DFT results

SrV3O7 [Pmmn], Cl at the O position (2-fold site), substituted fraction x = 1/28
functional: DFT (PBEsol)
total magnetic moment per cell: 13 μB
maximum local spin moment: 1.593 μB

Ni2AlO4 [I41/amd], neutral Al vacancy, 28-atom cell, from the pure elements
functional: r2SCAN meta-GGA
remark: doubtful
E_f: 8.09 eV

WCr4Al [F-43m]
functional: vdW-DF-C09
near-Fermi-level density of states (DOS, window half-width ≈ 0.4 eV): 0.673 states/eV per atom

Ti5Zn2Ga5 [C2/m], neutral Zn monovacancy, 36-atom cell, chemical potentials of the pure elements
functional: r2SCAN+SOC
E_f: 1.28 eV

Ta3MoC2 [P3m1], N at the C position (next to 3 Mo and 3 Ta), substituted fraction x = 1/8
functional: DFT-LDA
near-Fermi-level density of states (DOS, window half-width ≈ 0.4 eV): 0.364 states/eV per atom

In4SiGeO2 [C2]
functional: optB88-vdW
remark: doubtful: it includes the strain energy of another functional's geometry
E_mix (ref. In2GeO and In2SiO, both I-42d): 0.898 meV per atom

IrSbS(100) slab [Pca21], 12.1 Å slab
functional: HISS
CBM depth below vacuum: 4.45 eV

TiPtNiZn [I-4m2], neutral Pt monovacancy, 32-atom cell, chemical potentials of the pure elements
functional: BEEF-vdW
remark: doubtful: it includes the strain energy of another functional's geometry
E_f: 2.49 eV